First-principles data

We ran DFT-PBEsol on CdHgSTe (Cm, monoclinic) and found that its density is 6.642 g/cc, its mean nearest-neighbour (NN) spacing is 2.598 Å and its average distance from S to its 4 nearest neighbors is 2.594 Å. When Sn3MoO8 (Immm, orthorhombic) is calculated with DFT-PBEsol, the density is 6.643 g/cc, the mean nearest-neighbour (NN) spacing is 2.019 Å, the lattice parameter a is 6.481 Å, the b-axis lattice constant is 6.687 Å, the cell parameter along the c axis is 6.691 Å and the average distance from Sn to its 6 nearest neighbors is 2.090 Å.